First-principles data

Calculations on ScVRu2 (P4/mmm) with DFT (r2SCAN) yield a Drude plasma frequency of 3.70 eV, a r.m.s. Fermi speed of 5.30 ×10⁵ m/s, a product of resistivity and mean free path of 20.7 ×10⁻¹⁶ Ω m², a min. plasma freq. of 3.29 eV, a ħω_p (max) of 3.89 eV and a resistivity × MFP along the best axis of 19.5 ×10⁻¹⁶ Ω m².
Calculations on Zr5SiBi3 (No. 193) with DFT (r2SCAN) yield a Drude plasma frequency of 2.35 eV, a r.m.s. Fermi speed of 3.18 ×10⁵ m/s, a product of resistivity and mean free path of 31.8 ×10⁻¹⁶ Ω m², a min. plasma freq. of 1.95 eV, a ħω_p (max) of 2.98 eV and a resistivity × MFP along the best axis of 20.7 ×10⁻¹⁶ Ω m².
Calculations on CaCu4P3 (No. 123) with DFT (r2SCAN) yield a Drude plasma frequency of 4.22 eV, a r.m.s. Fermi speed of 6.08 ×10⁵ m/s, a product of resistivity and mean free path of 17.9 ×10⁻¹⁶ Ω m², a min. plasma freq. of 4.12 eV, a ħω_p (max) of 4.41 eV and a resistivity × MFP along the best axis of 16.1 ×10⁻¹⁶ Ω m².
Calculations on Sr3Fe2GaO9 (No. 164) with r2SCAN+U yield a Drude plasma frequency of 1.77 eV, a r.m.s. Fermi speed of 2.32 ×10⁵ m/s, a product of resistivity and mean free path of 42.7 ×10⁻¹⁶ Ω m², a min. plasma freq. of 1.48 eV, a ħω_p (max) of 1.90 eV and a resistivity × MFP along the best axis of 38.1 ×10⁻¹⁶ Ω m².